- CoIn₂Li₃O₆ in #12: PBE+U (remark: doubtful) electron band mass 2.05 m0
- CrSiTe₃ in #148, 2D sheet, 2 layers: r2SCAN meta-GGA electron band mass 0.35 m0
- GaTeCl in #58, 2D sheet, 1 layer: PBE+D3(BJ) electron band mass 0.31 m0
- Au₂BrCl in #119: PBE+D3(BJ) electron band mass 0.20 m0
- GaIn₅Te₂Se₄ in #8, 2D sheet, 2 layers: r2SCAN+rVV10 electron band mass 0.16 m0
- Sn₂GeSi₃N₈ in #160: GLLB-SC electron band mass 0.24 m0
- MgCaC₄ in #8: PBEsol+D3 electron band mass 0.50 m0
- SnRbCsCl₆ in #216: r2SCAN meta-GGA electron band mass 0.57 m0
- BiSbSeTe₂, 2D sheet: vdW-DF2 electron band mass 0.10 m0
- Ge₄SnSiN₈ in #6: PBE+D3(BJ) electron band mass 0.25 m0
- Mo₂S₂SeTe in #6, 2D sheet, 2 layers: r2SCAN+rVV10 (remark: doubtful) electron band mass 0.64 m0
- Hg₃Mg₃Se₅S in #8: DFT (PBE) electron band mass 0.05 m0
- Sc₂Ge₂S₅ in #164: rev-vdW-DF2 electron band mass 0.38 m0
- BiSb₃Te₆ in #8, 2D sheet, 1 layer: PBE+D3(BJ) electron band mass 0.10 m0
- Sn₂ZrHfS₈ in #21: DFT (PBE) electron band mass 0.63 m0
- GeSnSi₂O₈ in #143: PBE+D3 electron band mass 0.57 m0
- Zn4SiGe3N8 in P1: DFT-LDA electron band mass 0.23 m0
- Sn2SSe in Amm2, sheet, 3 layers: rev-vdW-DF2 (remark: doubtful) electron band mass 0.10 m0
- fluorite CdF₂: vdW-DF electron band mass 0.38 m0; vs experiment: electron mass = 0.4 m_e
- Mg2Zn4S3Te3 in Cm: DFT (PBEsol) electron band mass 0.18 m0
- Sn₃Se₅S in #146: PBE+D3(BJ) electron band mass 0.28 m0
- AuI in #138: rVV10 electron band mass 0.49 m0
- HfZrGeSi3N8 in Pm: r2SCAN+D3(BJ) electron band mass 0.98 m0
- MgSrSe₂ in #123: DFT (PBEsol) electron band mass 0.12 m0
- Bi4S5Te in C2/m: PBE+D3(BJ) electron band mass 0.19 m0
- AuKCl₄ in #140: DFT-LDA electron band mass 0.72 m0
- 3R-MoS₂ in #160: non-SCC DFTB+LJ (tight binding) electron band mass 0.85 m0; vs experiment: MoS2 (P63/mmc): electron mass = 0.85 m_e (approximate, electron-doped surface layer, density of order 1e13 cm-2, ARPES)
- Sn₄Ge₈Se₃STe₈ in #156: DFT (PBE) electron band mass 0.31 m0
- AlBiSc₂O₆ in #148: AM05 electron band mass 1.58 m0
- Bi₃Sb₃Se₈S, 2D sheet: DFT (PBE) electron band mass 0.12 m0
- SnHfSi₂O₈ in #71: DFT (PBE) electron band mass 0.34 m0
- H₄MgCdO₄ in #12, 2D sheet, 1 layer: r2SCAN+D4 electron band mass 0.55 m0